{"compound": "water-solvated [WO2(C9H6NO)(OH)(H2O)] complex", "system": "distorted octahedral, singlet, ligand bound by 1 phenolic O and 1 ring N; ligand, in any protonation state: 8-hydroxyquinolinate", "method": "ωB97M-V/SMD//B3LYP-D4 with no outer waters", "Wiberg bond order from W to the ligand's phenolic O": 0.61, "WBI between W and the donor N atom in the ligand ring": 0.29, "WBI_min(W–O_oxo)": 1.61, "highest W–oxo Wiberg bond order": 1.68, "Wiberg index for the tungsten–hydroxide bond": 0.80, "Wiberg index of the tungsten–water bond": 0.19}